Q: What does PET-MAD-S 1.6 (machine-learned potential) give for Pb_Si in Nb3Si2 [P4/mbm, #127] (1 out of 12)?
A: The substitution energy is 3.4 eV.

Task: estimate the DFT-r2SCAN result for Ba_Sr in SrSnO3 [Imma, #74] (1 out of 6).
Answer: substitution energy 0.2 eV

Q: What does vdW-DF-cx give for In_Co in Co3Si [P63/mmc, #194] (1 out of 18) (remark: doubtful: it includes the strain energy of another functional's geometry)?
A: The substitution energy is 2.4 eV.

Task: estimate the r2SCAN+SOC result for Sc_Ca in Ba2CaAl2P4 [P-1, #2] (1 out of 4).
Answer: substitution energy 0.2 eV

Q: What does DFT-r2SCAN give for Li_Hg in tiemannite (HgSe) (1 out of 16)?
A: The substitution energy is -1.3 eV.

Q: What does DFT-HSE06 give for Au substituting for Ge (6-fold site) in CaGe2O5 [Pbam] (1 in 8)?
A: The substitution energy is 7.0 eV.

Task: estimate the DFT (LDA) result for Ti_Nb in NbS [P-3m1, #164] (1 out of 18) (remark: doubtful: it includes the strain energy of another functional's geometry).
Answer: substitution energy -1.1 eV

Task: estimate the DFT-PBEsol result for Te_S (site 2 of 2) in Sn2S3Se [C2, #5] (1 out of 18).
Answer: substitution energy 0.5 eV

Q: What does DFT-PBEsol give for Bi substituting for Pt in CuPtF6 [R-3] (1 in 4)?
A: The substitution energy is -3.9 eV.

Task: estimate the DFT-PBEsol result for Pd_Ag (next to 10 Ag and 2 As) in Ag8As [I4/mmm, #139] (1 out of 24).
Answer: substitution energy -0.4 eV

Q: What does r2SCAN+D3(BJ)-ATM give for Ca_Sr in BaSr2AlO4F [I4/mcm, #140] (1 out of 8)?
A: The substitution energy is -0.1 eV.

Q: What does PET-OMAD-S (machine-learned potential) give for Al_Ga in BaPd3Ga2 [P6/mmm, #191] (1 out of 12)?
A: The substitution energy is -0.1 eV.

Task: estimate the r2SCAN+SOC result for Pb_Mo in TiMo2AlC2 MAX phase (1 out of 16) (remark: doubtful: it includes the strain energy of another functional's geometry).
Answer: substitution energy 5.5 eV

Task: estimate the MACE-MPA-0+D3(BJ) (machine-learned potential) result for P_S (site 1 of 4) in Mo4S4Se3Te [P1, #1] (1 out of 8).
Answer: substitution energy 1.4 eV

Q: What does DFT-PBEsol give for As_P in Ta4CoP [I422, #97] (1 out of 4)?
A: The substitution energy is 1.3 eV.

Q: What does r2SCAN+D3(BJ) give for In_Hg (site 1 of 3) in MgHg3Zn2Te6 [P3m1, #156] (1 out of 9) (remark: doubtful)?
A: The substitution energy is 0.1 eV.

Task: estimate the optB88-vdW result for Se_Ag in orthorhombic AgCNS (1 out of 8) (remark: doubtful: it includes the strain energy of another functional's geometry).
Answer: substitution energy 1.5 eV

Task: estimate the DFT-r2SCAN result for C_O (next to 1 Ir) in Ba2IrO4 [I4/mmm, #139] (1 out of 20).
Answer: substitution energy 5.8 eV

Task: estimate the DFT-HSE06 result for Ag_Cu in Cu2B2SSe3 [C2, #5] (1 out of 8).
Answer: substitution energy 0.7 eV

Task: estimate the r2SCAN+SOC result for Ge_Al (site 2 of 3) in In3Al3P5Sb [P3m1, #156] (1 out of 12) (remark: doubtful: it includes the strain energy of another functional's geometry).
Answer: substitution energy 1.9 eV

Q: What does r2SCAN+rVV10 give for Fe_Ag in B11 TiAg (1 out of 16) (remark: doubtful: it includes the strain energy of another functional's geometry)?
A: The substitution energy is 1.0 eV.

Q: What does DFT-r2SCAN give for Al substituting for Zn (site 4 of 7) in CdZn7S8 [Pm] (1 in 14)?
A: The substitution energy is 1.3 eV.

Q: What does TM give for Hg_B in zinc blende BAs (1 out of 16) (remark: doubtful: it includes the strain energy of another functional's geometry)?
A: The substitution energy is 3.4 eV.

Task: estimate the PET-OMat-S (machine-learned potential) result for Si_Ge (site 3 of 3) in Ca2NbPt3Ge4 [C222, #21] (1 out of 12).
Answer: substitution energy -0.3 eV